DFT results

formula, symmetry, theory, result
La2Ni3PdSb4, P-4m2, r2SCAN, states at Fermi level with spin-orbit coupling 0.39 per eV per atom
RaAm(CO3)2F, R-3m, r2SCAN, magnetic moment 0.55 μB per atom